Computed values

Crystal & Symmetry & Theory & Bulk modulus [GPa] \\
\hline
FeP$_3$ & P$\bar{1}$ & r²SCAN & 153 \\
Ga$_4$RhNi$_3$Y$_2$ & P$\bar{4}$m2 & r²SCAN & 127 \\